Task: estimate the r2SCAN+rVV10 result for a neutral Fe-on-Rh antisite in Nb6FeRh (space group Pm-3) (32-atom cell, from the pure elements).
Answer: E_f 1.63 eV

Task: estimate the HSE06 result for the (110) surface of CsRb4Br5 (space group I4/mmm) (6.9 Å film).
Answer: electron affinity (EA) 1.23 eV

Task: estimate the HSE06 result for a neutral vacant Se site (site 1 of 3) in Sc6SnSe5 (space group C2/m, monoclinic) (36-atom cell, chemical potentials of the pure elements) (remark: doubtful: it includes the strain energy of another functional's geometry).
Answer: E_f 3.89 eV

Task: estimate the HSE06 result for the (0 0 1) face of Nb4CrN5 (space group I4/m, tetragonal) (6.5 Å thin film).
Answer: computed VBM–CBM gap 0.00 eV

Q: What does PBEsol give for neutral antisite Se on the Zn sublattice (site 5 of 5) in MgZn5S4Se2 (space group Cm, monoclinic) (24-atom cell, chemical potentials of the pure elements)?
A: The E_f is 3.58 eV.

Task: estimate the PET-OMat-S (machine-learned potential) result for Ag8Ge (space group I4/mmm, tetragonal).
Answer: G_VRH 17.70 GPa, Young's modulus E in the Hill approximation 49.64 GPa, C11 119.6 GPa, C12 53.95 GPa, C13 80.02 GPa and C33 92.73 GPa

Task: estimate the vdW-DF3-opt1 result for the (0 0 1) face of Sn3AsTe2 (space group C2/m, monoclinic) (6.6 Å thin film).
Answer: work function φ 4.84 eV

Task: estimate the LDA result for the (0 0 1) face of U2RuC2 (space group I4/mmm, tetragonal) (6.2 Å thin film).
Answer: specific surface energy 2.39 J m-2

Q: What does PBEsol give for cubic Li2S?
A: The static dielectric constant κ is 7.4.

Q: What does r²SCAN give for neutral antisite W on the Ni sublattice in WMoRuNi (space group Pmmm, orthorhombic) (32-atom cell, chemical potentials of the pure elements)?
A: The E_f is 1.75 eV.

Q: What does r²SCAN give for Zr substituting for Y (18-fold site) in Y2Pd5Cu5 (space group Pmmm) (1 in 4)?
A: The DOS near EF (about ±0.4 eV) is 0.372 states/eV per atom.

Q: What does r²SCAN give for a nanosheet of Pb8S4TeSe3?
A: The electron band mass is 0.19 m_0.

Task: estimate the r²SCAN result for a neutral vacant S site (site 4 of 7) in Mg3Pb5S7Se (space group Cm, monoclinic) (cell size N_atoms = 48).
Answer: mean outward displacement of first-shell atoms from the defect site 0.302 Å and maximum displacement of a host atom from its unrelaxed position 0.348 Å

Task: estimate the r²SCAN result for LiNbO3-type ZnTiO3 (space group R3c).
Answer: computed width of the largest electronic gap close to EF 3.282 eV and computed ε(lowest unoccupied) − ε(highest occupied) 3.282 eV
When ZnTiO3 (R-3) is measured, the band gap is 3.1 eV.

Task: estimate the PBEsol result for the (0001) face of CaIrO3 (space group R-3, rhombohedral) (14.5 Å thin film).
Answer: DOS near EF (about ±0.2 eV) 0.542 states/eV per atom, spin polarisation near the Fermi level -58.79 % and highest spin magnetic moment among all atomic sites 0.525 Bohr magnetons

Q: What does PBEsol give for a substitutional Bi impurity at the Si site in hexagonal WSi2 (on 1 of 18 sublattice sites)?
A: The computed ε(lowest unoccupied) − ε(highest occupied) is 0.000 eV.

Task: estimate the r²SCAN result for HfTi4C2N3 (space group C2/m, monoclinic).
Answer: DOS near EF (about ±0.4 eV) 0.319 states/eV per atom

Q: What does PET-OMat-S (machine-learned potential) give for Gd2Co2Pb5Si (space group Amm2, orthorhombic)?
A: The volume is 24.6 A^3/atom.

Task: estimate the PBEsol+D3 result for MgZnCdSe2Te (space group Cmc21, orthorhombic).
Answer: electron band mass 0.11 m_0

Q: What does OFR2 give for MnFe11Ir4 (space group Pm-3m, cubic)?
A: The magnetization M is 2.27 μB/atom.

Task: estimate the r²SCAN result for SrCa3MgIn3 (space group R3m, rhombohedral).
Answer: enthalpy of formation -0.46 eV/atom

Q: What does SOGGA give for a neutral vacant Sn site in stannite-type MgCu2SnSe4 (32-atom cell, chemical potentials of the pure elements) (remark: doubtful: it includes the strain energy of another functional's geometry)?
A: The E_f is 3.50 eV.

Q: What does HSE06 give for Ba2LaNbO6 (space group C2/m)?
A: The computed width of the largest electronic gap close to EF is 4.580 eV and the computed ε(lowest unoccupied) − ε(highest occupied) is 4.580 eV.

Q: What does SevenNet-0+D3(BJ) (machine-learned potential) give for a neutral vacant H site (site 3 of 4) in AgCN4H4 (space group P-1, triclinic) (40-atom cell, chemical potentials of the pure elements)?
A: The E_f is 1.15 eV.

Task: estimate the PBEsol+D3(BJ) result for the neutral Ca self-interstitial in Na3Ca2BiO6 (space group Fddd, orthorhombic) (24-atom cell, chemical potentials of the pure elements) (remark: doubtful: it includes the strain energy of another functional's geometry).
Answer: E_f -2.87 eV

Task: estimate the WC result for a neutral vacant In site in Y2ScInN4 (space group Cmmm, orthorhombic) (32-atom cell, chemical potentials of the pure elements) (remark: doubtful: it includes the strain energy of another functional's geometry).
Answer: E_f 4.30 eV

Q: What does PBEsol give for Sb4CuNiC2S4 (space group Cm)?
A: The computed VBM–CBM gap is 0.00 eV.

Task: estimate the HSE06 result for a (001)-cut slab of CrPd4 (roughly 8 Å in thickness, outermost Cr sites occupied by V).
Answer: DOS near EF (about ±0.2 eV) 0.316 states/eV per atom, spin polarisation near the Fermi level 33.21 % and highest spin magnetic moment among all atomic sites 3.711 Bohr magnetons

Q: What does PBEsol give for the (0 0 1) face of Ni4Au3 (space group I4/mmm, tetragonal) (12.1 Å thin film)?
A: The magnetization M is 0.32 μB/atom.

Q: What does r²SCAN give for the (110) surface of Ru2NiGeSi2 (space group P4/mmm) (4.2 Å film)?
A: The specific surface energy is 1.27 J m-2.

Q: What does BEEF-vdW give for a substitutional As impurity at the O site in bixbyite Y2O3 (on 1 of 24 sublattice sites)?
A: The total spin moment per cell is 0.999 Bohr magnetons and the highest spin magnetic moment among all atomic sites is 0.251 Bohr magnetons.

Task: estimate the MACE-MPA-0 (machine-learned potential) result for the (1 0 0) face of BaAg2BiAs (space group P4/nmm, tetragonal) (7.0 Å thin film).
Answer: specific surface energy 0.50 J m-2